| formula | system | method | remark | result |
|---|---|---|---|---|
| the reaction MoBr2* → MoBr* + Br* on Si-terminated hexagonal MoSi2(10-11) | - | harmonic transition-state theory on rev-vdW-DF2 | this method missed its lab check on barriers | log10 of the forward rate constant in s⁻¹ (200 °C) 9.5; log10 of the forward rate constant in s⁻¹ (300 °C) 10.0; log10 of the forward rate constant in s⁻¹ (400 °C) 10.4 |
| the reaction SiI2N(CH3)2* → N(CH3)2* + SiI2* on Si-terminated HfSi(210) (axes b < c < a) | - | harmonic transition-state theory on rev-vdW-DF2 | this method missed its lab check on barriers; only an estimate, as no saddle converged | log10 of the forward rate constant in s⁻¹ (200 °C) 9.4; log10 of the forward rate constant in s⁻¹ (300 °C) 9.9; log10 of the forward rate constant in s⁻¹ (400 °C) 10.3; log10 of the backward rate constant in s⁻¹ (300 °C, per site at unit coverages) 10.7 |
| dissociation of adsorbed CH₃N into adsorbed CH₂N and H on the Co/Si-terminated CoSi₂(110) surface | - | harmonic transition-state theory on RPBE//rev-vdW-DF2 | - | log10 of the forward rate constant in s⁻¹ (200 °C) -1.4; log10 of the forward rate constant in s⁻¹ (300 °C) 0.9; log10 of the forward rate constant in s⁻¹ (400 °C) 2.5; log10 of the backward rate constant in s⁻¹ (300 °C, per site at unit coverages) 7.3 |
| reaction Ir(cod)(Cp)* → Ir(cyclo[CCH2CH2CHCHCH2CH2CH])(Cp)* + H* on Ir(111) precovered with 5.6 NH per nm² | 1.61 nm² cell, cod: 1,5-cyclooctadiene | harmonic transition-state theory on optB88-vdW//rev-vdW-DF2 | the same calculation in rev-vdW-DF2 missed its lab check on clean surfaces' barriers; the layer has a lower arrangement that the search missed; the layer rearranges into a higher form than its reference, and a lower one may exist; the search may have missed a lower arrangement of the layer; may be too fast, as any rise to the separated fragments isn't counted | log10 of the forward rate constant in s⁻¹ (200 °C) -0.6; log10 of the forward rate constant in s⁻¹ (300 °C) 1.8; log10 of the forward rate constant in s⁻¹ (400 °C) 3.5; log10 of the reaction probability per collision from the gas (300 °C, if the layer doesn't block it) -5.8 |
| dissociation of adsorbed Hf(NH₂)Br₃ into adsorbed Hf(NH₂)Br₂ and Br on the Hf/N-terminated HfN(100) surface | - | harmonic transition-state theory on optB88-vdW//rev-vdW-DF2 | the same calculation in rev-vdW-DF2 missed its lab check on barriers | log10 of the forward rate constant in s⁻¹ (200 °C) 3.4; log10 of the forward rate constant in s⁻¹ (300 °C) 5.1; log10 of the forward rate constant in s⁻¹ (400 °C) 6.3; log10 of the backward rate constant in s⁻¹ (300 °C, per site at unit coverages) 10.0 |
| the reaction SiH2N(C(CH3)(NCH3))(CH3)* → Me-amd* + SiH2* on Ni/Si-terminated NiSi(010) (axes b < a < c) | Me-amd: N,N'-dimethylacetamidinate | harmonic transition-state theory on r²SCAN+rVV10//rev-vdW-DF2 | the same calculation in rev-vdW-DF2 missed its lab check on barriers | log10 of the forward rate constant in s⁻¹ (200 °C) 8.0; log10 of the forward rate constant in s⁻¹ (300 °C) 8.9; log10 of the forward rate constant in s⁻¹ (400 °C) 9.5; log10 of the backward rate constant in s⁻¹ (300 °C, per site at unit coverages) 0.7 |
| dissociation of adsorbed CH₃CH₂OH into adsorbed CH₃CH₂O and H on CH₂CHCH₂-precovered Rh(111) (3.0 CH₂CHCH₂ per nm²) | surface cell area 1.01 nm² | harmonic transition-state theory on optB88-vdW//rev-vdW-DF2 | the same calculation in rev-vdW-DF2 missed its lab check on clean surfaces' barriers | log10 of the forward rate constant in s⁻¹ (200 °C) 6.3; log10 of the forward rate constant in s⁻¹ (300 °C) 7.3; log10 of the forward rate constant in s⁻¹ (400 °C) 8.0; log10 of the backward rate constant in s⁻¹ (300 °C, per site at unit coverages) 6.6 |
| dissociation of adsorbed HCOOH into adsorbed HCOO and H on CH₂CHCH₂-precovered Mo(110) (2.7 CH₂CHCH₂ per nm²) | surface cell area 1.12 nm² | harmonic transition-state theory on r²SCAN+rVV10//rev-vdW-DF2 | the same calculation in rev-vdW-DF2 missed its lab check on clean surfaces' barriers; further bonds break past the saddle | log10 of the forward rate constant in s⁻¹ (200 °C) 10.5; log10 of the forward rate constant in s⁻¹ (300 °C) 10.9; log10 of the forward rate constant in s⁻¹ (400 °C) 11.3; log10 of the backward rate constant in s⁻¹ (300 °C, per site at unit coverages) -2.4 |
| reaction Sc(MeCp)3* → Sc(cyclo[C(CH2)CHCHCHCH])(MeCp)2* + H* on Al/Sc-terminated Al3Sc(111) precovered with 15.3 Al per nm² | surface cell area 2.03 nm² | harmonic transition-state theory on rev-vdW-DF2 | this method missed its lab check on clean surfaces' barriers; the surface itself rearranges; may be too fast, as any rise to the separated fragments isn't counted | log10 of the forward rate constant in s⁻¹ (200 °C) 2.8; log10 of the forward rate constant in s⁻¹ (300 °C) 4.5; log10 of the forward rate constant in s⁻¹ (400 °C) 5.7; log10 of the reaction probability per collision from the gas (300 °C) -2.1 |
| splitting of Ni(CO)* into Ni* and CO* on Si-terminated NiSi₂(111) precovered by 10.4 Si per square nanometre | surface cell area 1.15 nm² | harmonic transition-state theory on rev-vdW-DF2 | this method missed its lab check on clean surfaces' barriers; the surface itself rearranges | log10 of the forward rate constant in s⁻¹ (200 °C) -2.0; log10 of the forward rate constant in s⁻¹ (300 °C) 0.5; log10 of the forward rate constant in s⁻¹ (400 °C) 2.3; log10 of the backward rate constant in s⁻¹ (300 °C, per site at unit coverages) 9.9 |
| splitting of chemisorbed SiH₂I₂ into adsorbed SiH₂I and an iodine adatom on Si-terminated Mo₅Si₃(110) | - | harmonic transition-state theory on rev-vdW-DF2 | this method missed its lab check on barriers; the barrier may be too low, as DFT didn't follow the whole path; it probably has a faster way to split | log10 of the forward rate constant in s⁻¹ (200 °C) 8.2; log10 of the forward rate constant in s⁻¹ (300 °C) 9.1; log10 of the forward rate constant in s⁻¹ (400 °C) 9.6; log10 of the backward rate constant in s⁻¹ (300 °C, per site at unit coverages) 1.3; log10 of the reaction probability per collision from the gas (300 °C) 0.0 |
| the reaction CH3CH2OH* → CH3CHOH* + H* on Ru(0001) precovered with 1.9 (Cp) per nm² | 1.59 nm² cell | harmonic transition-state theory on RPBE//rev-vdW-DF2 | the reactant is unbound in this method, so this means little | log10 of the forward rate constant in s⁻¹ (200 °C) 4.5; log10 of the forward rate constant in s⁻¹ (300 °C) 5.9; log10 of the forward rate constant in s⁻¹ (400 °C) 6.9 |